Calculations on an ordered monolayer of the thiol C12H10S (R-SH → RS* + H*, R = biphenyl-4-yl, H* on a surface anion) on adsorbate-free monoclinic HfO2(001) surface (2.53 molecules per nm², 2 per cell) with optB88-vdW on rev-vdW-DF2 geometries (remark: this kind of calculation missed its lab check; such changes were mostly too negative; includes a rearrangement of the surface) yield a coating-induced work function change Δφ from the vacuum level shift under flat-band conditions of -0.57 eV.
Calculations on an ordered monolayer of the phosphonic acid C8H19O3P (R-PO(OH)2 → RPO3H* + ½ H2, R = octyl) on bare Cu(111) substrate (3.64 molecules per nm², 1 per cell) with r2SCAN+rVV10 on rev-vdW-DF2 geometries (remark: this kind of calculation missed its lab check; such changes were mostly too negative) yield a work function difference (coated minus uncoated) of -1.02 eV.